Calculated properties

r2SCAN predicts that orthorhombic Sc<sub>3</sub>Zn<sub>3</sub>In<sub>2</sub> (space group #63) has a free-carrier plasma frequency of 3.01 eV, an RMS Fermi velocity of 3.18 ×10⁵ m/s, a λ × ρ<sub>0</sub> of 18.6 ×10⁻¹⁶ Ω m², a smallest intraband plasma frequency of 2.85 eV, a max. plasma freq. of 3.15 eV and a figure of merit ρλ along the optimal transport axis of 16.7 ×10⁻¹⁶ Ω m². r2SCAN predicts that orthorhombic Ni<sub>6</sub>B<sub>2</sub>As (space group #71) has an imaginary dielectric function ε<sub>2</sub> (interband only) at 0.5 eV of 99, an imaginary dielectric function ε<sub>2</sub> (interband only) at 0.75 eV of 65, an imaginary dielectric function ε<sub>2</sub> (interband only) at 1 eV of 38, an imaginary dielectric function ε<sub>2</sub> (interband only) at 1.25 eV of 28, an imaginary dielectric function ε<sub>2</sub> (interband only) at 1.5 eV of 24 and an imaginary dielectric function ε<sub>2</sub> (interband only) at 2 eV of 18. r2SCAN+rVV10 predicts that C6H12N4OS (space group P-1) has an electron density-of-states effective mass of 8.0 m_0, a N<sub>c</sub> at room temperature of 5.7e+20 cm⁻³, an energy distance from the lowest conduction band to the next of 0.03 eV, an effective hole mass of 6.9 m_0, a valence-band density-of-states effective mass of 7.5 m_0 and a N<sub>V</sub> (300 K) of 5.1e+20 cm⁻³. r2SCAN gives rhombohedral Cu<sub>4</sub>GaP<sub>10</sub> (space group #160) a formation energy from the elements of -0.15 eV atom⁻¹. r2SCAN predicts that rhombohedral scandium monoxide (ScO) (space group #166) has a free-carrier plasma frequency of 1.73 eV, an RMS Fermi velocity of 3.16 ×10⁵ m/s, a λ × ρ<sub>0</sub> of 56.8 ×10⁻¹⁶ Ω m², a smallest intraband plasma frequency of 0.70 eV, a max. plasma freq. of 2.06 eV and a figure of merit ρλ along the optimal transport axis of 41.0 ×10⁻¹⁶ Ω m². HSE06 predicts that orthorhombic rubidium ferrite has a computed band-gap energy of 4.76 eV. r2SCAN predicts that hexagonal ZrTiCS (space group #187) has an atomic volume of 14.0 Å³/atom. r2SCAN predicts that SmCuIn (space group P-62m) has a n(In 5p) per atom summed over filled states of 2.4 and a centroid of the occupied In 5p PDOS (E<sub>F</sub> = 0) of -2.30 eV. r2SCAN predicts that monoclinic Sc<sub>6</sub>CP<sub>2</sub>Se<sub>3</sub> (space group #12) has a L* value of 65, a CIELAB a* of -4, a CIE b* of -2 and a CIELAB chroma of 5. r2SCAN gives rhombohedral Au<sub>2</sub>SnAs (space group #166) a D(E<sub>F</sub>) of 0.42 per eV per atom. r2SCAN predicts that Au2Bi (space group I4/mmm) has an absorption cross section per unit volume of a small sphere in water from 400 to 700 nm of 10 μm²/μm³ and an absorption cross section per unit volume of a small sphere in water from 700 to 1350 nm of 3.1 μm²/μm³. r2SCAN+rVV10 gives C7H11ClN2OS (space group C2) an effective mass of holes in a direction inclined at 7° to [10−1] of 11 m_0, a m*<sub>h</sub>,b of 17 m_0 and a hole effective mass at 27° from the normal to the ab plane of 25 m_0. r2SCAN gives triclinic Zn<sub>3</sub>Sn (space group #2) a single-crystal elastic constant C45 of 1.6 GPa, a single-crystal elastic constant C46 of 2.2 GPa and a single-crystal elastic constant C56 of 0.3 GPa. r2SCAN gives hexagonal KCuSe (space group #194) an energy spacing of the two uppermost valence bands of 0.00 eV. r2SCAN+rVV10 predicts that rhombohedral CsPaBr<sub>6</sub> (space group #166) has an electric field gradient V<sub>zz</sub> at Cs of 2.28 ×10²¹ V/m², a cesium electric field gradient (EFG) asymmetry parameter of 0.00, an unsigned quadrupole coupling constant (QCC) of Cs of 0.189 MHz, a highest NQR transition frequency for Cs of 0.040 MHz, an electric field gradient V<sub>zz</sub> at Pa of -4.52 ×10²¹ V/m² and a protactinium electric field gradient (EFG) asymmetry parameter of 0.00. r2SCAN gives monoclinic Na<sub>2</sub>CeSbS<sub>4</sub> (space group #10) an energy above the hull (EAH) of 33 meV/atom, a cohesive energy per atom of 3.98 eV atom⁻¹, a density of 3.79 g/cm^3 and a ΔE<sub>f</sub> with SOC of -1.412 eV atom⁻¹. r2SCAN+rVV10 gives Cs2PbNpS4 (space group P2/m) an electron effective mass along b of 5.1 m_0 and an electron effective mass along c of 18 m_0. r2SCAN predicts that monoclinic Rh<sub>2</sub>PtGe<sub>4</sub> (space group #12) has an avg. Bader charge (Rh) of -0.49 e, an avg. Bader charge (Pt) of -0.74 e and an avg. Bader charge (Ge) of 0.43 e. r2SCAN+U gives rhombohedral NiGa<sub>2</sub>SnO<sub>6</sub> (space group #146) an ab-plane hole mass of 5.7 m_0 and a hole effective mass along [001] of 32 m_0. r2SCAN predicts that Cu₂MnInSe₄ (space group I4̄2m) has a shear modulus of elasticity of 16.4 GPa, a Young's modulus of 45.2 GPa, a lateral contraction ratio ν of 0.38, a density of 5.44 g/cm^3, a bulk modulus of 60.9 GPa and a universal elastic anisotropy (A<sub>U</sub>) of 1.1. r2SCAN predicts that monoclinic Cr<sub>2</sub>Rh<sub>6</sub>Pt (space group #12) has a mean Cr Bader volume of 9.6 Å3, a mean Rh Bader volume of 14.7 Å3 and a mean Pt Bader volume of 16.8 Å3. r2SCAN predicts that monoclinic NiHf<sub>2</sub>S<sub>4</sub> (space group #8) has a mean Ni Bader volume of 12.3 Å3, a mean Hf Bader volume of 12.2 Å3 and a mean S Bader volume of 24.0 Å3. r2SCAN+rVV10 shifted to the HSE06 gap predicts that orthorhombic InI<sub>2</sub>F (space group #71) has a computed energy difference ΔE (absorption onset minus band gap) of 0.69 eV, an optical absorption edge at 10 μm⁻¹ (direct transitions only) of 3.41 eV, a direct absorption coefficient at 589 nm of 0.00 per μm and a limiting efficiency of a 0.5-micrometre-thick solar cell based on the direct absorption spectrum of 6.4 %. r2SCAN gives trigonal MgPt<sub>2</sub>O<sub>6</sub> (space group #162) an electric field gradient V<sub>zz</sub> at Mg of 0.19 ×10²¹ V/m², a magnesium electric field gradient (EFG) asymmetry parameter of 0.00, an unsigned quadrupole coupling constant (QCC) of Mg of 0.900 MHz, a highest NQR transition frequency for Mg of 0.270 MHz, an electric field gradient V<sub>zz</sub> at O of -9.56 ×10²¹ V/m² and an oxygen electric field gradient (EFG) asymmetry parameter of 0.52.